First-principles data

compound & space group & system & theory & remark & isotropic ¹⁷O HFCC [MHz] & ¹⁷O anisotropic hfi parameter (A∥ − a)/2 [MHz] & ¹⁷O quadrupole coupling constant [MHz] & atomic spin population (Voronoi partitioning) [electrons] \\
\hline
HfO2 & Pca21 & Zr on Hf's site next to Zr on Hf's site, charge -1, spin 1/2, about C1 symmetry, nucleus: O with 2 Hf at 2.11 to 2.12 Å and 2 Zr at 2.20 to 2.26 Å, 2.2 Å from the atom with the most spin & DD-PBE0 on HSE06 geometries & the electron may be partly the host's own & -5.62 & -6.10 & 1.23 & 0.077 \\